Simulation summary

CoIrW [Imma, orthorhombic] by GGA-PBEsol (remark: doubtful: the cell and its end members may not have kept one structure) -> WCo2–WIr2 mixing energy (Fd-3m endmembers as reference) -107.1 meV atom⁻¹
W2Co3Ir [R-3m] by GGA-PBEsol (remark: doubtful: the cell and its end members may not have kept one structure) -> WCo2–WIr2 mixing energy (Fd-3m endmembers as reference) -71.52 meV atom⁻¹